r2SCAN predicts that YSc2PtGa3Ge2 (Amm2) has an average Bader charge of Y of 1.61 e, an average Bader charge of Sc of 1.52 e, an average Bader charge of Pt of -1.73 e, an average Bader charge of Ga of 0.02 e and an average Bader charge of Ge of -1.50 e.